DFT results

- EuCu2Sn2 (C2/m): r2SCAN+SOC DOS near EF (about ±0.2 eV) 0.968 states/eV per atom, largest single-site spin moment (m_max) 6.444 Bohr magnetons, largest single-atom μ_orb (magnitude) 0.375 Bohr magnetons
- TiRu3B (Pm-3m): r2SCAN+rVV10 DOS near EF (about ±0.2 eV) 0.486 states/eV per atom
- TiMo7 (P4/mmm), under biaxial strain of -2% in the (001) plane: BLYP DOS near EF (about ±0.2 eV) 0.527 states/eV per atom
- Sc2AuAg (P4/mmm): OFR2 DOS near EF (about ±0.2 eV) 0.702 states/eV per atom, average electron speed at the Fermi level 4.626 10⁵ m/s
- La2AuGe (Amm2): r²SCAN DOS near EF (about ±0.2 eV) 0.695 states/eV per atom, average electron speed at the Fermi level 2.828 10⁵ m/s, free-carrier plasma energy averaged over all directions 2.689 eV, product of resistivity and electron mean free path, averaged over directions 24.73 10⁻¹⁶ Ω m²
- MoTaNb2W4 (C2/m): PBEsol DOS near EF (about ±0.2 eV) 0.469 states/eV per atom, Hill shear modulus 109.7 GPa, Young's modulus E in the Hill approximation 289.6 GPa, polycrystalline Poisson's ratio ν (Hill average) 0.320, longitudinal wave speed cL in a polycrystal 5.196 km s⁻¹, transverse sound velocity vt of the polycrystalline aggregate 2.674 km s⁻¹
- ThCr2Si2-type SrCo2Si2 (I4/mmm): r2SCAN-L DOS near EF (about ±0.2 eV) 0.393 states/eV per atom
- WRh2Ni (I4/mmm): LDA DOS near EF (about ±0.2 eV) 0.943 states/eV per atom, average electron speed at the Fermi level 3.159 10⁵ m/s
- Hf2Se3Te (P3m1): LDA DOS near EF (about ±0.2 eV) 0.200 states/eV per atom
- BaY2Se3 (P-3m1): PBEsol DOS near EF (about ±0.2 eV) 0.413 states/eV per atom, Hill shear modulus 34.45 GPa, Young's modulus E in the Hill approximation 88.36 GPa, C11 108.5 GPa, C12 34.32 GPa, C13 56.14 GPa
- IrNi5 (Cmmm), under biaxial strain of -0.75% in the (010) plane: r2SCAN+rVV10 DOS near EF (about ±0.2 eV) 1.132 states/eV per atom, spin polarization around the Fermi energy -67.58 %, largest single-site spin moment (m_max) 0.853 Bohr magnetons
- Ti2ZnSb3 (P-4m2): r²SCAN DOS near EF (about ±0.2 eV) 0.612 states/eV per atom, free-carrier plasma energy averaged over all directions 3.468 eV, Drude ħω_p (ab-plane component) 3.976 eV, ωp ∥ c 2.113 eV, product of resistivity and electron mean free path, averaged over directions 17.49 10⁻¹⁶ Ω m², basal-plane resistivity scaling figure of merit (ρ0λ) 13.71 10⁻¹⁶ Ω m²
- NbNi6Cd (P4/mmm): PBEsol DOS near EF (about ±0.2 eV) 0.870 states/eV per atom, Hill shear modulus 86.54 GPa, Young's modulus E in the Hill approximation 227.0 GPa, C11 276.3 GPa, C12 166.1 GPa, C13 163.1 GPa
- Pd2In3 (P-3m1), -1% [11-20] uniaxial strain: revTPSS DOS near EF (about ±0.2 eV) 0.297 states/eV per atom
- CdIn5 (P4/mmm): WC DOS near EF (about ±0.2 eV) 0.468 states/eV per atom
- Cs2ScO6Cl (Fm-3m): optB88-vdW DOS near EF (about ±0.2 eV) 1.407 states/eV per atom
- Mn2FeGe (F-43m): PBEsol+SOC (remark: doubtful) DOS near EF (about ±0.2 eV) 0.474 states/eV per atom, largest single-site spin moment (m_max) 2.845 Bohr magnetons, largest single-atom μ_orb (magnitude) 0.023 Bohr magnetons
- Pt2CuZn (Pmmm): LDA (VWN) DOS near EF (about ±0.2 eV) 0.361 states/eV per atom, average electron speed at the Fermi level 6.968 10⁵ m/s
- In4AsSb3 (P3m1): r2SCAN+SOC DOS near EF (about ±0.2 eV) 0.025 states/eV per atom
- Ga4BiSb3 (I4mm): v2-sregTM DOS near EF (about ±0.2 eV) 0.339 states/eV per atom
- GeSbTe3 (P21/m): LAK (remark: doubtful) DOS near EF (about ±0.2 eV) 0.519 states/eV per atom
- MgNb2Rh3 (P4/mmm): HSE06 DOS near EF (about ±0.2 eV) 0.704 states/eV per atom, Hill shear modulus 53.05 GPa, Young's modulus E in the Hill approximation 144.8 GPa, C11 212.0 GPa, C12 174.5 GPa, C13 143.4 GPa
- TaNbWSi6 (P2): LDA (VWN) DOS near EF (about ±0.2 eV) 0.295 states/eV per atom
- BaAs2 (P21/m), on the lattice of CaAs2: SCAN (remark: doubtful: a control may not isolate what it is meant to, or may not be quite as described) DOS near EF (about ±0.2 eV) 0.144 states/eV per atom